## tetragonal C₂La [I4/mmm, tetragonal]
GGA-PBEsol results
remark: without LO-TO splitting
maximum zone-center phonon frequency (no LO-TO splitting): 1656 cm-1

## Ca3Mg2Al [P4/mmm]
PET-MAD-S 1.6 (machine-learned potential) results
remark: without LO-TO splitting
maximum zone-center phonon frequency (no LO-TO splitting): 214 cm-1

## monoclinic ScSrTe₄Y [P2/m, monoclinic], +2.4% (001) biaxial strain
r²SCAN results
remark: without LO-TO splitting
maximum zone-center phonon frequency (no LO-TO splitting): 212 cm-1

## D019 Fe₃Sn [P6₃/mmc, hexagonal], +3.6% [112̄0]/[0001] shear strain
GGA-PBEsol results
remark: without LO-TO splitting
maximum zone-center phonon frequency (no LO-TO splitting): 272 cm-1

## tetragonal Al₃CoNiPt [P4mm, tetragonal]
HSE results
remark: without LO-TO splitting
maximum zone-center phonon frequency (no LO-TO splitting): 383 cm-1

## Sc3In2GaN6 [P3m1]
r2SCAN+D3(BJ) results
remark: without LO-TO splitting
maximum zone-center phonon frequency (no LO-TO splitting): 688 cm-1

## triclinic Au₂BaO₃SeSi [P1, triclinic]
r²SCAN results
remark: without LO-TO splitting
maximum zone-center phonon frequency (no LO-TO splitting): 900 cm-1

## Sc2SnSiO7 [Cm]
rigid-ion Morse (force field) results
remark: doubtful: it relaxed to a cell whose proportions differ from the given one's by over 8%; without LO-TO splitting
maximum zone-center phonon frequency (no LO-TO splitting): 953 cm-1

## triclinic Ga₄S₅Se₃ [P1, triclinic]
r²SCAN results
remark: without LO-TO splitting
maximum zone-center phonon frequency (no LO-TO splitting): 406 cm-1

## trigonal Al₂Mg₂SeTe₄ [P3̄m1, trigonal], -0.5% strain applied along the [11̄00] axis
HSE06+D3 results
remark: without LO-TO splitting
maximum zone-center phonon frequency (no LO-TO splitting): 421 cm-1

## rhombohedral Al₄AsP₂Sb [R3m, rhombohedral], pressurized to 8 GPa
GGA-PBEsol results
remark: without LO-TO splitting
maximum zone-center phonon frequency (no LO-TO splitting): 471 cm-1

## hexagonal Ni₃YZn₂ [P6/mmm, hexagonal]
r²SCAN results
remark: without LO-TO splitting
maximum zone-center phonon frequency (no LO-TO splitting): 305 cm-1

## thortveitite (Sc2Si2O7) [C2/m], at 3 GPa
r²SCAN results
remark: without LO-TO splitting
maximum zone-center phonon frequency (no LO-TO splitting): 1179 cm-1

## LiTcF6 [Fm-3m]
GGA-PBEsol results
remark: without LO-TO splitting
maximum zone-center phonon frequency (no LO-TO splitting): 680 cm-1

## InGa2AlN2As2 [Pm]
PET-OMat-S (machine-learned potential) results
remark: without LO-TO splitting
maximum zone-center phonon frequency (no LO-TO splitting): 512 cm-1

## hexagonal AuGeSr [P6̄m2, hexagonal]
PET-OMat-S (machine-learned potential) results
remark: without LO-TO splitting
maximum zone-center phonon frequency (no LO-TO splitting): 180 cm-1